First-principles data

- CrRh₈ intermetallic in I4/mmm, (110) facet, 11.3 Å slab: r²SCAN+rVV10 work function 4.96 eV
- hafnium titanium sulfide HfTiS₄ in C2/m, freestanding sheet, thickness 1 layer: HSE06+D3 calculated energy band gap 1.26 eV
- Cu₂HgGeS₂Se₂ in P1: PBEsol mean atomic volume 21.2 A^3/atom
- ilmenite-type ZnGeO3 in R-3, Na substituting for Ge, 1 in 8: r2SCAN a 5.016 angstrom, lattice parameter c 13.92 angstrom, ⟨d⟩ from the doped site to its 6 NNs 2.270 angstrom, ΔV_atom/V_atom 2.534 %
- Zr₂Ag₂Si₃Ge in P4̄m2: PBEsol DOS within ~0.4 eV of E_F 0.392 states/eV per atom, enthalpy of mixing ΔH_mix from the P4/nmm end members ZrAgGe₂ and ZrAgSi₂ 8.582 meV per atom
- Sn₃Ge₃Si₈ in R3m, neutral point defect Va_Ge (site 2 of 3), calculated in a cell of 42 atoms: r2SCAN max. displacement of host atoms 2.352 angstrom
- TaIrNi₄ intermetallic in F4̄3m: PBEsol E_form -0.33 eV atom⁻¹
- Nb₇Au intermetallic in P4/mmm, neutral point defect Bᵢ, supercell size: 32 atoms, chemical potential limit: Au-rich: PBEsol defect formation energy 0.64 eV
- CdHg₄Se₂Te₃ in I4̄m2: rMS-RPBEl (remark: doubtful: it includes the strain energy of another functional's geometry) E_form -0.23 eV atom⁻¹
- MnAu₁₂Ag₃ intermetallic in P4/mmm, neutral point defect Mn_Au (site 3 of 5), calculated in a cell of 32 atoms: PBEsol DOS within ~0.4 eV of E_F 0.350 states/eV per atom, spin polarisation near the Fermi level -9.16 %, cell spin magnetic moment 12.89 μ_B, maximum local spin moment 4.159 μ_B
- titanium iridium germanide TiIrGe in Pnma, neutral point defect Hᵢ, calculated in a cell of 24 atoms: r²SCAN+rVV10 DOS within ~0.4 eV of E_F 0.598 states/eV per atom
- Cd₈SeTe₇ in P3m1, point defect Bi_Te (site 1 of 7), 1 of 21 replaced: PBEsol (remark: doubtful: the moment doesn't fit the electron count, so bands are partly filled on this k-mesh) calculated E_gap (HOMO-LUMO) 0.000 eV